Calculated properties

Task: estimate the ωB97M-V//ωB97X-D3(BJ) result for the gas-phase ion-pair formation e⁻ + iPrCpH → iPrCp⁺ (rearranged) + H⁻ + e⁻ (parent molecule: 1-isopropylcyclopentadiene) (remark: not checked against measurements).
Answer: Eth (thermochemical, 0 K) 9.68 eV

Task: estimate the PBEsol ΔSCF on r2SCAN+rVV10 geometries result for a surface Al atom (bonded to F and 4 O, and to F of the adsorbate; 1.8 Å below the adsorbate-free surface's top heavy atom) beside intact adsorbed CHF3 on am-Al2O3 with a surface F concentration of 7.2 at./nm² (adsorption density 0.90 nm⁻²) (remark: its lab check passed, but had no case like this; one small patch, and a learned potential made the glass; the surface is metastable, as it has a lower form; its calibration, in a metal, may not carry over).
Answer: EB(Al 2p3/2) (adsorbate-free surface E_vac = 0, calibrated to one experimental line) 81.83 eV